First-principles data

Br4 Fr5 H1 (space group I4/m) was studied in r2SCAN, where its energy of formation equals -1.66 eV per atom.

P4 Sn3 (space group P-43m) was studied in r2SCAN, where its energy of formation equals 0.04 eV per atom.

C3 Si2 Ta1 (space group I-4m2) was studied in r2SCAN, where its energy of formation equals -0.01 eV per atom.

Li2 Si1 Zn1 (space group F-43m) was studied in LDA, where its energy of formation equals -0.32 eV per atom.

Cu1 Rh2 Zr1 (space group Fm-3m) was studied in PBEsol, where its energy of formation equals -0.52 eV per atom.

K2SnZn2Te4 (space group C2/m) was studied in r²SCAN+SOC, where its energy of formation equals -0.73 eV per atom.

Within BEEF-vdW, Hg1 Pb1 S2 (space group Cm) is found to have an energy of formation of -0.25 eV per atom.

ordered CaMg2Te1.5S1.5 (space group C2/m) was studied in PBEsol, where its energy of formation equals -1.32 eV per atom.

Within LAK, Ca1 O4 W1 (space group I4_1/a) (remark: doubtful: it includes the strain energy of another functional's geometry) is found to have an energy of formation of -2.97 eV per atom. When it is measured, the formation enthalpy is -387 kcal/mol (298 K).

Within PBEsol, Ba1 Eu3 Zn2 (space group P4mm) is found to have an energy of formation of -0.16 eV per atom.

Within r²SCAN+D3(BJ)-ATM, BaScAgTe3 (space group Cmcm) is found to have an energy of formation of -1.36 eV per atom.

ordered FrBa0.5Sr0.5F3 (space group Fm-3m) was studied in MS1, where its energy of formation equals -3.38 eV per atom.

Within r2SCAN, Pd1 Se1 Te1 (space group Pmn2_1) is found to have an energy of formation of -0.29 eV per atom.

Mn3 Nb2 V1 (space group P4/mmm) was studied in SOGGA, where its energy of formation equals -0.18 eV per atom.

Within WC, Cu5InGe (space group P4/mmm) (remark: doubtful: it includes the strain energy of another functional's geometry) is found to have an energy of formation of 0.13 eV per atom.

Within LDA, famatinite-type Cu3AsSe4 is found to have an energy of formation of -0.01 eV per atom. Measurements on it find a formation enthalpy of -157.2 kJ/mol (298 K, EMF).